r2SCAN+SOC run on Sn2GeSi (P63mc), Sb substituting for Sn (next to 1 Ge and 3 Sn), 1 in 16 finished: density of states within about 0.4 eV of the Fermi level = 0.236 states/eV per atom